Computed values

Compound  Space group  System  Theory  Remark  Result
AgAu$_3$O$_4$  #2  P$\bar{1}$ ordered phase, 57% dissimilar pairs  PBEsol  -  calculated band gap 0.00 eV
Ir8Li3MgGe4  I4/mmm  -  mBEEF  doubtful: it includes the strain energy of another functional's geometry  formation energy -0.30 eV/atom